Simulation summary

At the DFT (r2SCAN) level, the (100) surface of BaCuO4 in P-1, no. 2 (outermost layer O, subsurface O and O) shows an E_surf of 0.41 J m-2.

At the DFT (r2SCAN) level, the (021) surface of scandium telluride (Sc3Te) in Cmcm, no. 63 (outermost layer Sc, subsurface ScTe) shows an E_surf of 1.05 J m-2.

At the r²SCAN+rVV10 level, the (12-1) surface of lanthanum arsenide (LaAs2) in P2_1/c, no. 14 (outermost layer La, subsurface LaAs3) shows an E_surf of 0.96 J m-2.

At the r²SCAN+rVV10 level, the (101) surface of intermetallic Ca2Bi in I4/mmm, no. 139 (outermost layer a half-occupied layer of Ca, subsurface Ca and Bi) shows an E_surf of 0.74 J m-2.

According to DFT (r2SCAN), the (103) surface of tantalum niobium carbide (Ta2NbC3) in Immm, no. 71 (outermost layer Ta2NbC3, subsurface Ta2NbC3) has an E_surf of 1.68 J m-2.

At the DFT (r2SCAN) level, the (110) surface of C15 Pt2La in Fd-3m, no. 227 (outermost layer a half-occupied layer of Pt, subsurface LaPt) shows an E_surf of 1.34 J m-2.

At the DFT (r2SCAN) level, the (102) surface of strontium aluminum niobium oxide (Sr4AlNbO8) in P2_1/c, no. 14 (outermost layer O, subsurface Nb) shows an E_surf of 0.86 J m-2.

At the DFT (r2SCAN) level, the (011) surface of Sn4(C2O4)(PO4)2 in P21/c (ending in O over SnO, P and SnO) shows an E_surf of 0.34 J m-2.

According to DFT (r2SCAN), the (010) surface of intermetallic BaPtCd2 in Cmcm, no. 63 (outermost layer Ba, subsurface 2 Cd) has an E_surf of 0.60 J m-2.

At the DFT (r2SCAN) level, the (001) surface of RuAsTe in P2_1/c, no. 14 (outermost layer Te, subsurface As) shows an E_surf of 1.12 J m-2.

According to DFT (r2SCAN), the (100) surface of S-phase Al2CuMg (outermost layer Al2CuMg, subsurface Al2CuMg) has an E_surf of 1.34 J m-2.

At the DFT (r2SCAN) level, the (001) surface of vanadium chromium germanide (V2CrGe) in P4_2/mmc, no. 131 (outermost layer a half-occupied layer of Cr, subsurface V2Ge) shows an E_surf of 2.33 J m-2.

According to r²SCAN+rVV10, the (01-1) surface of Sb8Se9S3 in P-1, no. 2 (outermost layer 2 Se, subsurface 2 Se) has an E_surf of 0.27 J m-2.

According to r²SCAN+U, the (310) surface of Li3TiF6 in C2/c (ending in Li over Li2F3, 3 F, Li and LiF2) has an E_surf of 0.44 J m-2.

At the DFT (r2SCAN) level, the (100) surface of scandium vanadium oxide (ScV3O9) in C2/c, no. 15 (outermost layer a half-occupied layer of Sc, subsurface O) shows an E_surf of 0.75 J m-2.

According to r²SCAN+rVV10, the (10-11) surface of Ba2TeSe in R-3m (ending in half a plane of Te over Ba) has an E_surf of 0.69 J m-2.